First-principles data

r²SCAN+rVV10//rev-vdW-DF2 run on RuO(chd)* → RuO* + chd* on the Ru(0001) surface, chd: 1,3-cyclohexadiene (remark: the same calculation in rev-vdW-DF2 missed its lab check; the barrier may be far too high, as the path may not begin at the reactant's lowest pose; only an estimate, as no saddle converged) finished: activation barrier from the adsorbed reactant = 1.70 eV
rev-vdW-DF2 run on elementary step CH₂C(O)CC(C)O* + * → CHC(O)CC(C)O* + H* on Mo(321) (remark: this method missed its lab check) finished: activation barrier from the adsorbed reactant = 0.39 eV